DFT results

clean GaAs(001) with α-type c(4×4) reconstruction, reaction GaCl3(g) → GaCl2* + Cl* (dissociative adsorption; GaCl2 goes to the As atom and Cl to the Ga atom) at the two atoms of one dimer (bare Ga and bare As), central dimer of the block, 1.28 nm² surface cell / transition-state theory on rev-vdW-DF2//r2SCAN+rVV10 (remark: r2SCAN+rVV10 missed its lab check on barriers) / common logarithm of the rate constant in s⁻¹ for the adsorbed reactant to cross the barrier at 400 °C: 9.8 / common logarithm of the rate constant in s⁻¹ for the adsorbed reactant to cross the barrier at 550 °C: 10.3 / common logarithm of the rate constant in s⁻¹ for the adsorbed reactant to cross the barrier at 700 °C: 10.7
OH-covered a-SiO2 with 4.1 OH nm⁻², reaction O-H* + O-SiH2Me* → (O)2SiHMe* + H2 (later ligand exchange; following O-H* + SiH3Me → O-SiH2Me* + H2; the grafted Si is bonded to one O of the surface), A = 1.45 nm² per surface cell / transition-state theory on ωB97M-V//r2SCAN+rVV10 (remark: r2SCAN+rVV10 missed its lab check on barriers; one patch of a glass that a learned potential made) / log₁₀ of the first-order rate constant for barrier crossing at 100 °C, in s⁻¹: -7.4 / log₁₀ of the first-order rate constant for barrier crossing at 200 °C, in s⁻¹: -3.4 / log₁₀ of the first-order rate constant for barrier crossing at 300 °C, in s⁻¹: -0.8 / log₁₀ of the first-order rate constant for barrier crossing at 400 °C, in s⁻¹: 1.1
amorphous Si3N4 with 4.3 NH2 and 4.3 NH per nm², etch step (*N)2Si(OH)2 + H2O(g) + H2O(g) → (*N)Si(OH)3 + *NH + H2O(g) (H2O breaking the Si-N back bond, with a second H2O as the proton's relay; once the site has reacted with 1 H2O), at the Si that starts bonded to O at 1.63, O at 1.66, N at 1.75 and N at 1.79 Å, whose 1.75 Å bond breaks, 1.16 nm² cell / transition-state theory on r2SCAN+rVV10 (remark: this method missed its lab check on barriers; its edge-sharing tetrahedra may be unusually reactive; one patch of a glass that a learned potential made; one site of one small amorphous model; the surface is metastable, as it has a lower form) / log10 of the rate constant in s⁻¹ for passage from the adsorbed state through the TS at 25 °C: -18.3 / log10 of the rate constant in s⁻¹ for passage from the adsorbed state through the TS at 250 °C: -5.5 / log10 of the rate constant in s⁻¹ for passage from the adsorbed state through the TS at 600 °C: 1.2
otherwise Cl-passivated Si(001)-(2 × 1) surface, reaction I* + H* → HI(g) (recombinative desorption) at the two atoms of one dimer (Si-I and Si-H), in-plane supercell area of 2.36 nm² / transition-state theory on HSE06-D3(BJ)//r2SCAN+rVV10 (remark: r2SCAN+rVV10 missed its lab check on barriers; the products lie above the transition state; the saddle may be that of another motion) / base-10 logarithm of the rate constant in s⁻¹ for crossing the activation barrier at 400 °C: -3.9 / base-10 logarithm of the rate constant in s⁻¹ for crossing the activation barrier at 600 °C: 0.2 / base-10 logarithm of the rate constant in s⁻¹ for crossing the activation barrier at 800 °C: 2.8 / base-10 logarithm of the rate constant in s⁻¹ for crossing the activation barrier at 1000 °C: 4.5
Ge(100)-(2×1), with one H on each dimer atom, etch step (*Ge)2(*GeH)GeF + H2O(g) → (*Ge)2GeF(OH) + *GeH2 (H2O breaking the Ge-Ge dimer bond), 1.28 nm² cell / transition-state theory on r2SCAN+rVV10 (remark: this method missed its lab check on barriers) / log10 of the rate constant in s⁻¹ for passage from the adsorbed state through the TS at 25 °C: -7.4 / log10 of the rate constant in s⁻¹ for passage from the adsorbed state through the TS at 250 °C: 0.5 / log10 of the rate constant in s⁻¹ for passage from the adsorbed state through the TS at 600 °C: 4.7
AlN(10-10), with one NH2 on each top Al and one H on each top N, reaction N-H* + N-Ta(NH2)4* → (N)2Ta(NH2)3* + NH3 (condensation; following N-H* + TaCl5 → N-TaCl4* + HCl and then N-TaCl4* + NH3 → N-TaCl3(NH2)* + HCl and then N-TaCl3(NH2)* + NH3 → N-TaCl2(NH2)2* + HCl and then N-TaCl2(NH2)2* + NH3 → N-TaCl(NH2)3* + HCl and then N-TaCl(NH2)3* + NH3 → N-Ta(NH2)4* + HCl; the grafted Ta is bonded to one N of the surface), 0.93 nm² cell / transition-state theory on ωB97M-V//r2SCAN+rVV10 (remark: not checked against measurements; a surface group had already gained or lost an atom, unlike in the equation; the products lie above the transition state; the starting fragment isn't quite the equation's) / log k (base 10, s⁻¹) relative to an intermediate as the starting state, T = 100 °C: 5.2 / log k (base 10, s⁻¹) relative to an intermediate as the starting state, T = 200 °C: 6.8 / log k (base 10, s⁻¹) relative to an intermediate as the starting state, T = 300 °C: 7.8 / log k (base 10, s⁻¹) relative to an intermediate as the starting state, T = 400 °C: 8.6
Pt(111) surface, no adsorbates or surface termination groups, reaction N2H4 → NHNH2* + H* (dissociative adsorption), A = 1.07 nm² per surface cell / transition-state theory on rev-vdW-DF2//r2SCAN+rVV10 (remark: r2SCAN+rVV10 missed its lab check on barriers; its electronic state is in doubt) / common logarithm of the rate constant in s⁻¹ for the adsorbed reactant to cross the barrier at 100 °C: 2.5 / common logarithm of the rate constant in s⁻¹ for the adsorbed reactant to cross the barrier at 200 °C: 4.5 / common logarithm of the rate constant in s⁻¹ for the adsorbed reactant to cross the barrier at 300 °C: 5.7 / common logarithm of the rate constant in s⁻¹ for the adsorbed reactant to cross the barrier at 400 °C: 6.6
otherwise clean Si0.5Ge0.5(001)-(2×1) strained to the Si lattice constant (−2.0%), reaction SiH2Cl* → SiH2* + Cl* (decomposition of an adsorbed fragment; the group's Cl moves to a surface Si atom that is three or more bonds from its site, and its Si atom bonds to a surface Si atom that is two bonds from its site) at the two atoms of one dimer (Si-SiH2Cl and Si-Cl), A = 2.36 nm² per surface cell / transition-state theory on RPBE//r2SCAN+rVV10 (remark: r2SCAN+rVV10 missed its lab check on barriers; a state with two lone dangling bonds may have a lower, spin-polarized form; one random arrangement of the alloy; the reference surface relaxed to a lower form) / log₁₀ of the first-order rate constant for barrier crossing at 400 °C, in s⁻¹: 6.4 / log₁₀ of the first-order rate constant for barrier crossing at 600 °C, in s⁻¹: 7.7 / log₁₀ of the first-order rate constant for barrier crossing at 800 °C, in s⁻¹: 8.5 / log₁₀ of the first-order rate constant for barrier crossing at 1000 °C, in s⁻¹: 9.0
H-covered InN(000-1), reaction AlCl3(g) + H* → AlCl2* + HCl(g) (exchange with a surface group; the molecule's Cl atom bonds to the surface group's H atom, and the rest of the molecule stays on the surface) at a surface N atom, H on three top atoms in four, 1.30 nm² cell / transition-state theory on HSE06-D3(BJ)//r2SCAN+rVV10 (remark: not checked against measurements; the products lie above the transition state) / common logarithm of the rate constant in s⁻¹ for the adsorbed reactant to cross the barrier at 400 °C: -8.4 / common logarithm of the rate constant in s⁻¹ for the adsorbed reactant to cross the barrier at 550 °C: -4.3 / common logarithm of the rate constant in s⁻¹ for the adsorbed reactant to cross the barrier at 700 °C: -1.4
hydroxylated α-Al2O3(0001) with 15.3 bridging OH/nm², reaction O-H* + Co(iPr-amd)2 → O-Co(iPr-amd)* + HiPr-amd (first ligand exchange; iPr-amd = N,N'-diisopropylacetamidinato), A = 1.37 nm² per surface cell / transition-state theory on ωB97M-V//r2SCAN+rVV10 (remark: r2SCAN+rVV10 missed its lab check on barriers; crowded by its periodic images; the products lie above the transition state) / common logarithm of the rate constant in s⁻¹ for the adsorbed reactant to cross the barrier at 100 °C: 7.7 / common logarithm of the rate constant in s⁻¹ for the adsorbed reactant to cross the barrier at 200 °C: 8.8 / common logarithm of the rate constant in s⁻¹ for the adsorbed reactant to cross the barrier at 300 °C: 9.5 / common logarithm of the rate constant in s⁻¹ for the adsorbed reactant to cross the barrier at 400 °C: 10.0
adsorbate-free wurtzite-type ZnO(10-10), etch step Cl2(g) → Cl (on 1 O and 1 Zn) + Cl (on 2 Zn), with the surface's Zn-O formed, and Zn-O parted (Cl2 breaking its Cl-Cl bond), simulation cell of 1.34 nm² / transition-state theory on rev-vdW-DF2//r2SCAN+rVV10 (remark: not checked against measurements; a lower path may exist) / log10 of the rate constant in s⁻¹ for passage from the adsorbed state through the TS at 25 °C: 9.2 / log10 of the rate constant in s⁻¹ for passage from the adsorbed state through the TS at 250 °C: 10.9 / log10 of the rate constant in s⁻¹ for passage from the adsorbed state through the TS at 600 °C: 11.8
hydroxylated monoclinic HfO2(-111), with 2.3 terminal OH and 2.3 bridging OH per nm², reaction OH* + N2H4 → NHNH2* + H2O (surface group's replacement), 1.31 nm² cell / transition-state theory on HSE06-D3(BJ)//r2SCAN+rVV10 (remark: not checked against measurements; the barrier may be largely the molecule's release from another site; the products lie above the transition state) / lg(k/s⁻¹) for passage over the barrier from the adsorbed state at 100 °C: 0.8 / lg(k/s⁻¹) for passage over the barrier from the adsorbed state at 200 °C: 3.3 / lg(k/s⁻¹) for passage over the barrier from the adsorbed state at 300 °C: 4.9 / lg(k/s⁻¹) for passage over the barrier from the adsorbed state at 400 °C: 6.0
otherwise clean 2×1-reconstructed Si(001) with one C atom at the closest like top site that shares no bond with the site, reaction SiH2Cl* → SiHCl* + H* (decomposition of an adsorbed fragment; the group's H moves to a surface Si atom that is three or more bonds from its site, and its Si atom bonds to a surface C atom that is two bonds from its site) at the two atoms of one dimer (Si-SiH2Cl and Si-Cl), A = 2.36 nm² per surface cell / transition-state theory on r2SCAN+rVV10 (remark: this method missed its lab check on barriers; a lower path may exist; the reference surface relaxed to a lower form) / log₁₀ of the first-order rate constant for barrier crossing at 400 °C, in s⁻¹: 1.6
otherwise clean InP(111)A with the 2×2 reconstruction, reaction AsH2C(CH3)3(g) + Cl* → AsHC(CH3)3* + HCl(g) (exchange with a surface group; the molecule's H atom bonds to the surface group's Cl atom, and the rest of the molecule stays on the surface) at a surface In atom, H* on an P next to the site, 1.80 nm² cell / transition-state theory on r2SCAN+rVV10 (remark: not checked against measurements; the products lie above the transition state) / common logarithm of the rate constant in s⁻¹ for the adsorbed reactant to cross the barrier at 400 °C: 2.9 / common logarithm of the rate constant in s⁻¹ for the adsorbed reactant to cross the barrier at 550 °C: 4.7 / common logarithm of the rate constant in s⁻¹ for the adsorbed reactant to cross the barrier at 700 °C: 5.9
InAs (110) surface, otherwise clean, reaction H* + H* → H2(g) (recombinative desorption) at two bonded surface atoms (In-H and As-H), A = 1.57 nm² per surface cell / transition-state theory on rev-vdW-DF2//r2SCAN+rVV10 (remark: r2SCAN+rVV10 missed its lab check on barriers) / log₁₀ of the first-order rate constant for barrier crossing at 400 °C, in s⁻¹: 4.3 / log₁₀ of the first-order rate constant for barrier crossing at 550 °C, in s⁻¹: 5.9 / log₁₀ of the first-order rate constant for barrier crossing at 700 °C, in s⁻¹: 7.0
a-InGaZnO4 surface with an areal OH density of 6.9 × 10¹⁴ cm⁻², reaction O-H* + O-TiCl3* → (O)2TiCl2* + HCl (later ligand exchange; following O-H* + TiCl4 → O-TiCl3* + HCl; the grafted Ti is bonded to one O and one OH of the surface), in-plane supercell area of 1.16 nm² / transition-state theory on RPBE//r2SCAN+rVV10 (remark: r2SCAN+rVV10 missed its lab check on barriers; one patch of a glass that a learned potential made) / base-10 logarithm of the rate constant in s⁻¹ for crossing the activation barrier at 100 °C: 11.3 / base-10 logarithm of the rate constant in s⁻¹ for crossing the activation barrier at 200 °C: 11.6 / base-10 logarithm of the rate constant in s⁻¹ for crossing the activation barrier at 300 °C: 11.8 / base-10 logarithm of the rate constant in s⁻¹ for crossing the activation barrier at 400 °C: 11.9
H-covered (000-1) surface of GaN, reaction SiH2(g) + H* → SiH3* (insertion in a surface bond) at a surface N atom, 0.75 ML H coverage, 1.05 nm² surface cell / transition-state theory on rev-vdW-DF2//r2SCAN+rVV10 (remark: not checked against measurements) / common logarithm of the rate constant in s⁻¹ for the adsorbed reactant to cross the barrier at 700 °C: 0.1 / common logarithm of the rate constant in s⁻¹ for the adsorbed reactant to cross the barrier at 900 °C: 2.5 / common logarithm of the rate constant in s⁻¹ for the adsorbed reactant to cross the barrier at 1100 °C: 4.2